Task: estimate the DFT-PBEsol result for Ti2Cu2Co2ZnAl [P-4m2] (in the Ti2Ir2Co2ZnAl lattice).
Answer: bulk modulus B_0 140 GPa

Q: What does PET-OMat-S (machine-learned potential) give for Au5In [R32]?
A: The bulk modulus B_0 is 116 GPa.